DFT results

LC-ωPBE-D3(BJ)/SMD//B3LYP-D4 gives the aq. reaction producing GeF(GeH3)(SiH3)2 + H2 from HF + GeH(GeH3)(SiH3)2 (1 M in pure H2O, no dissociation, no explicit solvent waters) (remark: checked against only a few measurements; the continuum hydrates HF too weakly) a Gibbs free energy change for the reaction at 25 °C of -12.1 kJ mol⁻¹. PBE0-D3(BJ)/SMD//B3LYP-D4 gives the aq. reaction producing GeCl(GeH3)3 + GeH3(OH) from HCl + Ge(GeH3)3(OGeH3) (1 M in pure H2O, no dissociation, no explicit solvent waters) (remark: checked against only a few measurements) a Gibbs free energy change for the reaction at 25 °C of -69.2 kJ mol⁻¹. ωB97M-V/C-PCM//B3LYP-D4 gives the aqueous reaction Si(OH)2(NHSiH3)(OP(O)(OH)2) + H2O2 → SiH3(NH2) + Si(OH)2(OOH)(OP(O)(OH)2) (1 M in pure H2O, no dissociation, no explicit solvent waters) (remark: checked against only a few measurements) a Gibbs free energy change for the reaction at 25 °C of -16.3 kJ mol⁻¹. r2SCAN-D4/SMD//B3LYP-D4 gives the aq. reaction producing SiH3(NH2) + SiH(OH)2(OOH) from H2O2 + SiH(OH)2(NHSiH3) (1 M in pure H2O, no dissociation, no explicit solvent waters) (remark: checked against only a few measurements) a Gibbs free energy change for the reaction at 25 °C of -17.9 kJ mol⁻¹. PBE0-D3(BJ)/SMD//B3LYP-D4 gives the aqueous reaction H2O2 + H6O5Si3 (SMILES O[Si]1(O)O[SiH2]O[SiH2]O1) → Si(OH)2(OOH)(OSiH2OSiH2OH) (1 M in pure H2O, no dissociation, no explicit solvent waters) (remark: checked against only a few measurements) a Gibbs free energy change for the reaction at 25 °C of 36.0 kJ mol⁻¹.